LDA predicts that SnPtS4 (P3m1) (+1.6% biaxial strain in the (0001) plane) has a calculated bandgap energy of 0.42 eV.
Experiment gives LaCuOSe (P4/nmm) a band gap of 2.82 eV (tetragonal, direct). BLYP gives LaCuOSe (P4/nmm) a calculated bandgap energy of 1.35 eV.